3-atom Pt cluster on TiN(111) terminated by a complete NH layer at the positions of the next N layer, no chemical reaction with the support by RPBE (remark: the same calculation in r2SCAN+rVV10 missed its lab check; rests on an intact structure that is metastable against reacting with the surface; an idealized termination) -> energy of the heaped or upright form less the flat-lying form -0.69 eV
W_5 on unpassivated Si(100) p(2×2) (buckled-dimer reconstruction), no chemical reaction with the support by r²SCAN+rVV10 (remark: this method missed its lab check; an atom lies within the surface; a larger cell may hold a lower, longer shape; rests on an intact structure that is metastable against reacting with the surface; the flat form isn't level) -> energy of the heaped or upright form less the flat-lying form 0.42 eV
adsorbed Co cluster of size n = 4 on Cu(111), no chemical reaction with the support by RPBE (remark: the same calculation in r2SCAN+rVV10 missed its lab check) -> energy of the heaped or upright form less the flat-lying form 0.36 eV
In_5 cluster on α-cristobalite SiO2(101) with 4.9 single silanols per nm², no chemical reaction with the support by r²SCAN+rVV10 (remark: this method missed its lab check; the flat form isn't level) -> energy of the heaped or upright form less the flat-lying form -0.07 eV